{"compound": "amorphous InGaZnO4", "system": "Zn atom (bonded to 3 O; to 4 O without the defect; 2.16 Å from the defect) at an O vacancy holding one H (charge -1; as H on metal; the missing O was bonded to 1 In, 1 Ga and 1 Zn; nearest metals Ga at 1.4 Å, In at 1.7 Å, Zn at 2.2 Å, Zn at 3.3 Å and In at 3.5 Å)", "method": "LAK on r2SCAN geometries", "remark": "such values missed their lab check; a learned potential made the glass; metals trap two of the electrons, and in HSE06 such forms are almost never as stable as charge +1", "⁶⁷Zn quadrupolar coupling constant C_Q [MHz]": 50.9}